PBE gives Zn4SnGeSi2N8 (No. 1) (remark: doubtful: it includes the strain energy of another functional's geometry) a formation energy of -0.35 eV per atom.

PET-OMat-S (machine-learned potential) gives Pd2Co3 (No. 166) a formation energy of 0.09 eV per atom.

PET-OMat-S (machine-learned potential) gives NbTaCr2N2 (P4mm) a formation energy of -0.73 eV per atom.

MACE-MPA-0 (machine-learned potential) gives ScInGa2O6 (No. 164) a formation energy of -2.36 eV per atom.

PBEsol gives Al3InN4 (No. 139) a formation energy of -0.79 eV per atom.

PBE gives Ag2CuSn (No. 6) a formation energy of 0.03 eV per atom.

SCAN predicts that AgCo2Sn (F-43m) has a formation energy of 0.34 eV per atom.

r²SCAN predicts that EuSnNP (P3m1) (remark: doubtful: it includes the strain energy of another functional's geometry) has a formation energy of -0.08 eV per atom.

PW91 predicts that Sn3N4 (No. 159) (remark: doubtful: it includes the strain energy of another functional's geometry) has a formation energy of 0.30 eV per atom.

PET-OMat-S (machine-learned potential) predicts that Pd3Au5 (I4/mmm) has a formation energy of -0.10 eV per atom.

r²SCAN gives In10GaGe (C2) (remark: doubtful: it includes the strain energy of another functional's geometry) a formation energy of 0.09 eV per atom.

LDA predicts that MnCoCl2Br2 (No. 12) (remark: not the ground state) has a formation energy of -0.94 eV per atom.

PBE predicts that PrMnCo (Ima2) (remark: doubtful) has a formation energy of -0.12 eV per atom.

PBE+U gives EuNdB12 (Fm-3m) a formation energy of -0.48 eV per atom.

PBEsol predicts that TaTiSiGe (No. 6) has a formation energy of -0.53 eV per atom.

PET-MAD-S 1.6 (machine-learned potential) predicts that Pb2MgSn2Te5 (P4mm) has a formation energy of -0.27 eV per atom.

r²SCAN predicts that InGa5N5Sb (P3m1) (remark: doubtful: it includes the strain energy of another functional's geometry) has a formation energy of -0.26 eV per atom.

PET-OMat-S (machine-learned potential) predicts that HfMg (No. 187) has a formation energy of 0.17 eV per atom.

PBEsol predicts that Rb2LiBiCl6 (No. 123) has a formation energy of -1.55 eV per atom.

PBEsol gives a freestanding sheet of CrBr3 a formation energy of -0.94 eV per atom.

rev-vdW-DF2 gives HfTi2Ta3N6 (No. 25) (remark: doubtful: it includes the strain energy of another functional's geometry) a formation energy of -1.52 eV per atom.

r²SCAN predicts that In6N3P2As (P3m1) has a formation energy of -0.05 eV per atom.

PBE predicts that Cu6Cr2O8BrCl (No. 99) has a formation energy of -0.94 eV per atom.

MS2 gives WTiC2 (No. 156) (remark: doubtful: it includes the strain energy of another functional's geometry) a formation energy of 0.21 eV per atom.